DFT results

formula & space group & case & functional & result \\
\hline
Pb2SSe & R-3m, no. 166 & (11-20)-oriented surface, film thickness 6.5 Å & DFT-r2SCAN & mean distance to the nearest neighbour 2.884 Å; distance between the film's outermost nuclei 4.284 Å; shortest distance between two atoms 2.823 Å \\
HfNbS4 & P2/m & sheet, 3 layers & PBE+D3(BJ) & mean distance to the nearest neighbour 2.486 Å; height between the outermost atoms 14.52 Å; mean spacing of the layers 5.744 Å \\
InGaS2 & R3m, no. 160 & isolated sheet, 2-layer slab & PBE+D3(BJ) & mean distance to the nearest neighbour 2.443 Å; height between the outermost atoms 12.85 Å; mean spacing of the layers 7.912 Å \\
Ta & - & (001) film, about 10 Å thick, with Ti for the outermost Ta & DFT-PBE & mean distance to the nearest neighbour 2.811 Å; height between the outermost atoms 7.976 Å; distance from a replaced site to the nearest atom of the rest of the film 2.784 Å \\
sodium antimonite & C2/c, no. 15 & (0 0 1)-oriented surface, film thickness 6.6 Å & DFT-r2SCAN & mean distance to the nearest neighbour 2.049 Å; distance between the film's outermost nuclei 4.540 Å; shortest distance between two atoms 1.901 Å \\
Cu2GaBSe4 & I-4, no. 82 & (1 0 0)-oriented surface, film thickness 5.3 Å & DFT (LDA) & mean distance to the nearest neighbour 2.124 Å; distance between the film's outermost nuclei 5.668 Å; shortest distance between two atoms 1.865 Å \\
TiTaSi4 & Amm2, no. 38 & (0 1 0)-oriented surface, film thickness 5.3 Å & DFT-PBE & mean distance to the nearest neighbour 2.496 Å; distance between the film's outermost nuclei 3.836 Å; shortest distance between two atoms 2.377 Å \\
RuAuGe2 & Pmn2_1, no. 31 & (1 0 0)-oriented surface, film thickness 3.7 Å & DFT-PBEsol & mean distance to the nearest neighbour 2.486 Å; distance between the film's outermost nuclei 2.637 Å; shortest distance between two atoms 2.486 Å \\
Ru2ZnSi & P4/mmm, no. 123 & (1 1 0)-oriented surface, film thickness 6.2 Å & DFT-PBEsol & mean distance to the nearest neighbour 2.484 Å; distance between the film's outermost nuclei 4.294 Å; shortest distance between two atoms 2.428 Å \\
wurtzite indium antimonide & P6_3mc, no. 186 & (11-20)-oriented surface, film thickness 9.2 Å & DFT-r2SCAN & mean distance to the nearest neighbour 2.815 Å; distance between the film's outermost nuclei 7.472 Å; shortest distance between two atoms 2.800 Å \\
InAlBi2 & Amm2, no. 38 & (0 1 0)-oriented surface, film thickness 9.1 Å & DFT-PBEsol & mean distance to the nearest neighbour 2.945 Å; distance between the film's outermost nuclei 6.616 Å; shortest distance between two atoms 2.833 Å \\
rock-salt HfC & Fm-3m & (001) surface, 11.6 Å film & DFT-PBE & mean distance to the nearest neighbour 2.281 Å; distance between the film's outermost nuclei 9.328 Å; shortest distance between two atoms 2.228 Å \\
Ge5SSe2Te2 & Cm, no. 8 & (0 1 0)-oriented surface, film thickness 8.0 Å & DFT-PBEsol & mean distance to the nearest neighbour 2.595 Å; distance between the film's outermost nuclei 6.485 Å; shortest distance between two atoms 2.434 Å \\
Zn2AsBr & R3m & sheet, 3 layers & PBE+D3(BJ) & mean distance to the nearest neighbour 2.443 Å; height between the outermost atoms 17.21 Å; mean spacing of the layers 6.795 Å \\
ZrTiP2Cl2 & Pm & sheet, 3 layers & r²SCAN+D3(BJ) & mean distance to the nearest neighbour 2.481 Å; height between the outermost atoms 15.04 Å; mean spacing of the layers 6.005 Å \\
stishovite (silica) & P4_2/mnm, no. 136 & (1 0 0)-oriented surface, film thickness 6.3 Å & DFT-PBE & mean distance to the nearest neighbour 1.739 Å; distance between the film's outermost nuclei 6.023 Å; shortest distance between two atoms 1.700 Å \\
HfVN2 & Pmmn & (001) surface, 15.3 Å film & DFT-PBE & mean distance to the nearest neighbour 2.133 Å; distance between the film's outermost nuclei 13.98 Å; shortest distance between two atoms 2.105 Å \\
TaMo & Cmmm, no. 65 & (1 0 0)-oriented surface, film thickness 11.2 Å & DFT-PBEsol & mean distance to the nearest neighbour 2.677 Å; distance between the film's outermost nuclei 9.469 Å; shortest distance between two atoms 2.607 Å \\
w-BN & P63mc & (10-10) surface, 8.9 Å film & DFT-PBE & mean distance to the nearest neighbour 1.503 Å; distance between the film's outermost nuclei 7.259 Å; shortest distance between two atoms 1.394 Å \\
Fe3Co & Cmmm & (010) surface, 7.9 Å film & DFT-PBEsol & mean distance to the nearest neighbour 2.393 Å; distance between the film's outermost nuclei 5.999 Å; shortest distance between two atoms 2.340 Å \\
Pd2GeSi & Pmn2_1, no. 31 & (1 0 0)-oriented surface, film thickness 6.9 Å & DFT-PBEsol & mean distance to the nearest neighbour 2.406 Å; distance between the film's outermost nuclei 5.141 Å; shortest distance between two atoms 2.339 Å \\
NaMnP & P4/nmm & (100) surface, 11.1 Å film & DFT-PBEsol & mean distance to the nearest neighbour 2.468 Å; distance between the film's outermost nuclei 9.609 Å; shortest distance between two atoms 2.233 Å \\
gallium antimonide & I-4m2, no. 119 & (1 0 0)-oriented surface, film thickness 10.9 Å & DFT-PBEsol & mean distance to the nearest neighbour 2.833 Å; distance between the film's outermost nuclei 8.789 Å; shortest distance between two atoms 2.830 Å \\
zirconium oxysulfide & P3m1, no. 156 & isolated sheet, 3-layer slab & rev-vdW-DF2 & mean distance to the nearest neighbour 2.279 Å; height between the outermost atoms 12.82 Å; mean spacing of the layers 5.193 Å \\